Calculated properties

Al2O3: α-Al2O3 with 1 Hf and 1 Mg added, and 3 Al removed, in charge state −1, structure 934268
functional: PBEsol
ΔE vs. initial structure: -0.23 eV

Si: the Si(001) surface with 6 F added, structure f66d45
functional: PBEsol
ΔE vs. initial structure: -2.84 eV